Computed values

According to DFT (r2SCAN), tetragonal Li2PdSi (space group P42/mmc, tetragonal) has a formation energy from the elements of -0.52 eV per atom.
According to r²SCAN with the coupling to phonons, Mo2CH (space group R-3m) (spin-orbit: if heavy) has a γ (r2SCAN, with SOC correction if any) of 7.61 mJ/(mol K²).
According to DFT (r2SCAN), V4CrRu (space group Cmmm) has a mean atomic volume of 12.8 Å3/atom.
At the DFT (r2SCAN) level, cubic VCoAs (space group F-43m, cubic) shows a formation energy from the elements of -0.38 eV per atom.
According to r²SCAN+U, orthorhombic BaPbFeNbO6 (space group Aem2, orthorhombic) has a bulk modulus B of 121 GPa.
According to a model fitted to full electron-phonon transport (PBEsol, on bands fitted to HSE06's), monoclinic GaGeO2N (space group C2/m, monoclinic) (carriers: electrons) has an optimized power factor S²σ for electron doping (directional mean, model calibrated on full matrix elements) of 7.7 μW/(cm K²).
According to a thermal average over PBEsol's bands (fitted to HSE06's, with spin-orbit coupling), tetragonal BAs (space group P42/mnm, tetragonal) (carriers: holes) has a hole conductivity effective mass (HSE06 bands) of 0.385 m0.
According to Boltzmann equation in r²SCAN+U, delafossite CuAlO2 (space group R-3m) (temperature: 300) has a r2SCAN+U BTE mode-averaged phonon linewidth normalized by frequency at 300 K of 1.85 % and a κC/(κP + κC) at T = 300 K (r2SCAN+U phonon BTE) of 0.27 %.
According to DFT (r2SCAN), tetragonal Al2SiSe (space group I-42d, tetragonal) has a largest principal value of the r2SCAN BTE lattice thermal conductivity tensor at 300 K of 18.44 W m-1 K-1 and a lattice thermal conductivity enhancement on isotopic purification at 300 K (r2SCAN) of 4.7 %.
According to DFT (r2SCAN), tetragonal TaOBr3 (space group P42/m, tetragonal) has a bulk modulus B of 14 GPa.
According to hybrid DFT (HSE06), monoclinic PbSnSe2 (space group P21/c, monoclinic) has a computed band gap Eg of 1.19 eV.
At the DFT (r2SCAN) level, orthorhombic CsSn2I5 (space group Cmmm, orthorhombic) shows an electronic part of the relative permittivity (εel) of 8.35.
According to DFT (PBEsol), hexagonal TaCrGe (space group P-62m, hexagonal) (wavelength: 633, thickness: 10) has a volume-normalized absorption cross-section of a small spherical particle in water, averaged over λ = 400–700 nm of 9.2 μm² per μm³, a volume-normalized absorption cross-section of a small spherical particle in water, averaged over λ = 700–1350 nm of 3.2 μm² per μm³ and a ⟨ε2^inter⟩ (λ = 800–2500 nm) of 39.3.
At the DFT (r2SCAN) level, tetragonal Hf2CoCuSn2 (space group I-42d, tetragonal) (temperature: 300) shows a c-axis lattice thermal conductivity at 300 K from the Boltzmann transport equation with r2SCAN of 12.09 W m-1 K-1.
According to DFT (r2SCAN), orthorhombic Cu4ZnAl (space group Amm2, orthorhombic) has a crystal density of 7.87 g/cm³, a formation energy ΔEcp relative to the most competing phases of 18 meV/atom, a cohesion energy of 3.59 eV per atom and a Fermi-level density of states of 0.28 per eV per atom.
At the strained cells' stresses (r²SCAN) level, LiCuAs2 (space group Pna21) (temperature: 900, bands: hse06, carriers: electrons, doping: 19) shows a longitudinal modulus used as AMSET input of 127 GPa.
At the r²SCAN+rVV10 level, tetragonal Hg3Zn3Se2S4 (space group P-4m2, tetragonal) shows a bulk modulus B of 67 GPa.
At the r²SCAN+U level, Mg30FeVO32 (space group P4/mmm) (remark: without scattering by spins) shows a BTE-calculated LTC along the a axis at 300 K using r2SCAN+U of 28.13 W m-1 K-1, a r2SCAN+U phonon thermal conductivity in the b direction at 300 K from the Boltzmann transport equation of 28.13 W m-1 K-1, a r²SCAN+U Boltzmann transport lattice thermal conductivity κ_lat along [001] at 300 K of 28.01 W m-1 K-1, a r2SCAN+U Boltzmann-transport lattice thermal conductivity κl along the highest-κ direction at 300 K of 28.13 W m-1 K-1 and a directionally averaged isotopically pure lattice thermal conductivity κ_lat at 300 K from the Boltzmann transport equation with r²SCAN+U of 29.12 W m-1 K-1.
According to DFT (r2SCAN), triclinic Sn17Ge2 (space group P1, triclinic) (non-spin-polarized) has a crystal density of 5.29 g/cm³ and a cohesion energy of 3.15 eV per atom.
According to DFT (r2SCAN), 2H-LiNbS2 has an elastic shear modulus of 62 GPa and a Young's modulus (Y) of 149 GPa.
According to DFT (r2SCAN), orthorhombic YNb2N4 (space group Cmcm, orthorhombic) has an elastic shear modulus of 154 GPa and a Young's modulus (Y) of 385 GPa.
At the rev-vdW-DF2 level, orthorhombic ScTeBr (space group Pmmn, orthorhombic) shows a crystal density of 4.64 g/cm³ and a formation energy ΔEcp relative to the most competing phases of 23 meV/atom.
According to PBE0, of the electrons alone, at long wavelengths, monoclinic Ca3ZrTi2Si3O15 (space group C2/c, monoclinic) has an index of refraction (n) of 1.887 and a birefringence magnitude of 0.134.
At the DFT (PBEsol) level, cubic La4Ir6O19 (space group I23, cubic) shows a mean atomic volume of 12.6 Å3/atom.